Within rev-vdW-DF2, SiI3/δ-Ni2Si(100) (Ni-terminated, axes b < a < c) (remark: some starts fell apart, so it may be short-lived) is found to have a shortest I–Ni bond length between adsorbate and surface of 2.55 Å, a shortest Si–Ni bond length between adsorbate and surface of 2.21 Å and a largest I-Si bond length inside the adsorbate of 2.76 Å.